Calculated properties

With r²SCAN, we obtain for hafnium titanium nitride (Hf₂Ti₂N₃) (space group No. 12) a wavelength of the dip in reflectivity of 630 nm and a R at the reflectance dip of 46 %.

With r²SCAN, we obtain for TiZnSn intermetallic (space group No. 65) a tin 5p occupation number per atom of 3.2 and a barycentre of the filled part of the Sn 5p band referenced to the Fermi energy of -3.80 eV.

With r²SCAN, we obtain for AmHP₄O₁₂ (space group No. 2) a formation energy per atom of -2.4 eV/atom.

Calculations on LiCmP₄O₁₂ (space group No. 15) with r²SCAN yield an absolute difference between majority- and minority-spin VBM energies of 0.95 eV and a conduction band edge splitting ΔE_c between spin channels of 0.98 eV.